Compound & Space group & System & Functional & Remark & Result \\
\hline
tetragonal AsBi$_3$Sb$_4$U$_4$ & No. 121 & - & DFT-PBEsol & - & average DOS within approximately ±0.4 eV of the Fermi level 2.218 states/eV per atom; spin polarisation in the vicinity of the Fermi level 75.14 %; maximum site-projected spin moment 1.821 μ_B; excess enthalpy over a mechanical mixture of P4/nmm USbBi and P4/nmm USbAs 18.85 meV atom⁻¹ \\
tetragonal Al$_4$Ni$_5$Sc & No. 123 & substitutional Mn impurity at the Ni site (Mn$_\text{Ni}$) (14-fold site), substituted fraction x = 1/20 & rev-vdW-DF2 & - & average DOS within approximately ±0.4 eV of the Fermi level 0.503 states/eV per atom \\
HfRu3C & Pm-3m & neutral Hf-on-Ru antisite, 40-atom cell & vdW-DF-cx & - & average DOS within approximately ±0.4 eV of the Fermi level 0.389 states/eV per atom \\
rhombohedral Hf$_5$N$_7$VZr & No. 160 & substitutional C impurity at the N site (C$_\text{N}$) (site 5 of 7), C doping level: 4.76% & DFT-PBEsol & doubtful & average DOS within approximately ±0.4 eV of the Fermi level 0.367 states/eV per atom; spin polarisation in the vicinity of the Fermi level 4.33 %; net spin magnetization integrated over the cell 0.400 μ_B; maximum site-projected spin moment 0.979 μ_B \\